DFT results

Ga2Sn3Br8 in C2/m, #12 was studied in r2SCAN+rVV10, where its energy of formation equals -0.68 eV/atom.
Within DFT (r2SCAN), ScMg3Ag2 in Pmc21, #26 is found to have an energy of formation of -0.16 eV/atom.
Within DFT (r2SCAN), AcZnTaO5 in C2/c is found to have an energy of formation of -3.02 eV/atom.
Within DFT (r2SCAN), TlBa2O3Br in P4/nmm, #129 is found to have an energy of formation of -2.12 eV/atom.
Within r2SCAN+rVV10, C3H5F6FeN4O3P in P-1, #2 is found to have an energy of formation of -0.99 eV/atom.
CuFe2Cl6 in Cc, #9 was studied in r2SCAN+U+rVV10, where its energy of formation equals -0.95 eV/atom.
NaPuSeS in R3m, #160 was studied in DFT (r2SCAN), where its energy of formation equals -1.87 eV/atom.
Within DFT (r2SCAN), BaZnInGa2 in Imm2, #44 is found to have an energy of formation of -0.45 eV/atom.
Within DFT (r2SCAN), Nb2VMo8 in P1, #1 is found to have an energy of formation of -0.07 eV/atom.
Within r2SCAN+U, AgMo3O4(PO4)3 in P-1, #2 is found to have an energy of formation of -2.10 eV/atom.
C13H11ClO3 in P21, #4 was studied in r2SCAN+rVV10, where its energy of formation equals -0.18 eV/atom.
Within DFT (r2SCAN), LaY14Mg in Amm2, #38 is found to have an energy of formation of 0.06 eV/atom.
Li7PaSe6 in R3, #146 was studied in DFT (r2SCAN), where its energy of formation equals -1.46 eV/atom.
Within DFT (r2SCAN), LaBi2F11 in Ibam, #72 is found to have an energy of formation of -2.81 eV/atom.
Ti2Cr3Si in P63/mmc, #194 was studied in DFT (r2SCAN), where its energy of formation equals -0.22 eV/atom.
Pt9In2Ga in P4/mmm, #123 was studied in DFT (r2SCAN), where its energy of formation equals -0.44 eV/atom.
Within DFT (r2SCAN), Cu2V7S12 in P-1, #2 is found to have an energy of formation of -1.07 eV/atom.
Within DFT (r2SCAN), Y4Rh2Pd in R-3m, #166 is found to have an energy of formation of -0.78 eV/atom.
Hf2SbSe2 in R-3m, #166 was studied in r2SCAN+rVV10, where its energy of formation equals -1.06 eV/atom.
Within r2SCAN+rVV10, Ba3MnPaS6 in R-3c, #167 is found to have an energy of formation of -2.13 eV/atom.
V5Cr4Fe in P4/mmm, #123 was studied in DFT (r2SCAN), where its energy of formation equals -0.02 eV/atom.
Within r2SCAN+U, Mg30FeNbO32 in P4/mmm is found to have an energy of formation of -2.93 eV/atom.
Within r2SCAN+U, CsCe2Br6 in P-31m, #162 is found to have an energy of formation of -2.15 eV/atom.
CaCo4P2 in P42/mnm, #136 was studied in DFT (r2SCAN), where its energy of formation equals -0.52 eV/atom.
Within DFT (r2SCAN), Ba2AgPtO6 in I4/m is found to have an energy of formation of -1.47 eV/atom.
Within r2SCAN+rVV10, RbCuSe4 in P212121, #19 is found to have an energy of formation of -0.49 eV/atom.
Al2TeSeCl2 in Cm, #8 was studied in r2SCAN+rVV10, where its energy of formation equals -1.22 eV/atom.
Within DFT (r2SCAN), Sc2InGa in Pmma is found to have an energy of formation of -0.55 eV/atom.
Within DFT (r2SCAN), Sc2MgNi2 in P4/mbm is found to have an energy of formation of -0.35 eV/atom.
K2CrMoN4 in P1, #1 was studied in DFT (r2SCAN), where its energy of formation equals -0.58 eV/atom.
Within r2SCAN+rVV10, Rb6AuI3Br2 in C2/m, #12 is found to have an energy of formation of -1.53 eV/atom.
InIrSe3 in P3, #143 was studied in DFT (r2SCAN), where its energy of formation equals -0.45 eV/atom.